First-principles data

crystal & symmetry & system & experiment & functional & remark & result \\
\hline
CrNbO$_4$ (chromium orthoniobate) & Pbcn & (001)-oriented surface & - & r2SCAN & - & valence band maximum below the vacuum level 6.59 eV \\
NbFe$_{10}$Co$_{16}$Ni$_8$Ga$_{13}$ & Pmm2 & - & - & r2SCAN & the magnetic order is undecided & magnetic moment 1.17 μ_B/atom \\
La$_2$AgPO$_2$ & P6$_3$/mmc & - & - & r²SCAN, harmonic & - & softest optical mode frequency at the Γ point (r2SCAN, negative for an unstable mode) 57 1/cm; r2SCAN maximum zone-center phonon frequency without the nonanalytic correction 544 1/cm; r2SCAN frequency of the softest cell-doubling mode (imaginary shown as negative) 31 1/cm; r2SCAN imaginary soft-mode frequency (most negative value, 0 if none) 0 1/cm; upper limit of the r2SCAN phonon spectrum 544 1/cm; phonon DOS centroid (r2SCAN) 207 1/cm \\
Ga2GeTe & I-42d & - & - & r²SCAN+rVV10 & - & theoretical density 5.39 g/cm3; decomposition energy (negative if stable) -15 meV per atom; E$_{coh}$ per atom 3.38 eV atom⁻¹ \\
Ag$_2$MoO$_5$ & P-1 & - & - & r²SCAN+U & - & magnetic moment 0.00 μ_B/atom \\
Th$_3$Bi & P4/nmm & - & - & r2SCAN & - & formation energy -0.24 eV atom⁻¹ \\
Ca$_4$Nb$_2$O$_9$ & P2$_1$/c & - & - & r2SCAN & - & theoretical density 4.25 g/cm3; decomposition energy (negative if stable) -38 meV per atom; E$_{coh}$ per atom 6.36 eV atom⁻¹ \\
ZrSb & Cmcm & - & - & r2SCAN & the magnetic order is undecided & magnetic moment 0.23 μ_B/atom \\
Lu$_2$InSi$_2$ & P4/mbm & (201)-oriented surface & - & r2SCAN & - & work function Φ 4.03 eV \\
ReAs & P2$_1$3 & - & - & r2SCAN & - & formation energy 0.20 eV atom⁻¹ \\
B$_4$O$_3$N$_2$ & Cmcm & - & - & r²SCAN+rVV10 & no self-trapped carrier was found & E$_{ST}$ (hole) 0.00 eV \\
MoAlGe & Cmcm & - & - & r2SCAN & - & volume 15.1 Å³/atom \\
Mo$_{17}$SiS$_{36}$ & P-6m2 & - & - & HSE06+D3 & - & computed bandgap 0.30 eV \\
Ti$_5$CuSb$_3$ & P6$_3$/mcm & - & - & PBEsol & - & magnetic moment 0.00 μ_B/atom \\
CaMg$_{15}$Ge$_{16}$AsN$_{31}$ & P1 & - & - & r2SCAN & - & shear modulus 85 GPa; E-modulus 214 GPa \\
MgGa$_2$Se$_4$ (magnesium gallium selenide) & P2/m & - & - & rev-vdW-DF2 & - & theoretical density 4.60 g/cm3; decomposition energy (negative if stable) 53 meV per atom \\
Y$_2$Mg$_{11}$Si & P4/nmm & interstitial H & - & r2SCAN & - & binding energy of a single interstitial H atom 1.14 eV; excess volume of the cell with one added H atom over the pristine cell -0.6 Å³; net cell magnetic moment change ΔM for one added H atom -1.65 μ_B \\
RbSbF$_6$ (rubidium hexafluoroantimonate) & R-3 & - & - & HSE06 & - & computed bandgap 7.75 eV \\
SmNb$_3$O$_9$ & Pna2$_1$ & - & - & r2SCAN & 4f levels left out & computed bandgap 2.63 eV \\
Sc2ZrInP2S2(0001) surface & R-3m, No. 166 & - & - & r2SCAN & - & work function Φ 3.94 eV \\
Cs2NaLaI6 & Fm-3m & - & - & HSE06 & - & magnetic moment 0.00 μ_B/atom \\
L12 FeNi$_3$ & Pm-3m & - & - & r2SCAN & - & shear modulus 105 GPa; E-modulus 270 GPa \\
CaCu$_3$Ti$_4$O$_{12}$ (calcium copper titanium oxide) & Im-3 & - & ordered moment = 1 μB (perovskite-like, powder, for Cu, neutron diffraction) & r²SCAN+U & - & largest atomic magnetic moment 0.69 μ_B; μ_0M_s 0.00 T; energy of the lowest non-ferromagnetic order relative to the ferromagnetic state -3 meV per magnetic atom \\
SrCuPdAlS4 & I-4 & - & - & HSE06 & - & computed bandgap 0.27 eV \\